compound & space group & case & method & remark & result \\
\hline
NbW2GeSi5 & Cm & neutral Si vacancy (site 5 of 5), 27-atom cell & GGA-PBE & - & mean density of states in a window of roughly ±0.4 eV centred on EF 0.360 states/eV per atom \\
NbSiC2 & No. 6 & tantalum-on-niobium substitution (site 1 of 5), doped with 10% tantalum & r²SCAN & - & mean density of states in a window of roughly ±0.4 eV centred on EF 0.293 states/eV per atom \\
PdNi3GeSi & No. 11 & - & GGA-PBE & - & mean density of states in a window of roughly ±0.4 eV centred on EF 0.502 states/eV per atom \\
NbZr3O8 & No. 25 & neutral oxygen vacancy defect (site 3 of 6), 24-atom simulation cell & rVV10 & doubtful & mean density of states in a window of roughly ±0.4 eV centred on EF 0.309 states/eV per atom \\
VHf2NbC4 & No. 47 & nitrogen-on-carbon substitution (next to 4 Hf and 2 V), doped with 25% nitrogen & DFT-LDA & - & mean density of states in a window of roughly ±0.4 eV centred on EF 0.479 states/eV per atom \\
HfWO4 & Pc & Cl substituting for O (site 4 of 4), 1 in 16 & GGA-PBE & - & mean density of states in a window of roughly ±0.4 eV centred on EF 0.351 states/eV per atom \\
PtCu2 & No. 164 & - & GGA-PBE & doubtful: the average over energy may be far from the value at the Fermi level itself, and can even change the other way & mean density of states in a window of roughly ±0.4 eV centred on EF 0.385 states/eV per atom \\
Ba2CuHgS4 & No. 123 & - & r²SCAN & doubtful & mean density of states in a window of roughly ±0.4 eV centred on EF 0.114 states/eV per atom \\
L12 AuAg3 & No. 221 & platinum-on-gold substitution, substituted fraction x = 1/8 & DFT-LDA & - & mean density of states in a window of roughly ±0.4 eV centred on EF 0.257 states/eV per atom \\
W2Si3C5 & No. 160 & indium-on-silicon substitution (site 2 of 3), substituted fraction x = 1/12 & BLYP & - & mean density of states in a window of roughly ±0.4 eV centred on EF 0.304 states/eV per atom \\
chromite (FeCr2O4) & - & neutral interstitial lithium atom, 28-atom simulation cell & r²SCAN+rVV10 & - & mean density of states in a window of roughly ±0.4 eV centred on EF 0.178 states/eV per atom; degree of spin polarisation around EF 94.10 %; net spin magnetic moment per cell 9 Bohr magnetons; largest local magnetic moment (spin contribution) 3.150 Bohr magnetons \\
TiNbC2 & No. 166 & hafnium-on-niobium substitution, substituted fraction x = 1/7 & GGA-PBEsol & - & mean density of states in a window of roughly ±0.4 eV centred on EF 0.293 states/eV per atom \\
Ti3Ta2Nb3C4 & No. 156 & chlorine-on-carbon substitution (site 1 of 4), doped with 8.33% chlorine & optB88-vdW & - & mean density of states in a window of roughly ±0.4 eV centred on EF 0.637 states/eV per atom \\
MgB2Si2 & No. 14 & - & GGA-PBE & - & mean density of states in a window of roughly ±0.4 eV centred on EF 0.245 states/eV per atom \\
AuCuSn2 & No. 156 & - & MS2 & - & mean density of states in a window of roughly ±0.4 eV centred on EF 0.330 states/eV per atom \\
NbMoW & P-3m1 & - & GGA-PBE & - & mean density of states in a window of roughly ±0.4 eV centred on EF 0.542 states/eV per atom; ΔE_mix vs. P-3m1 NbMo2 and P-3m1 NbW2 -1.340 meV per atom \\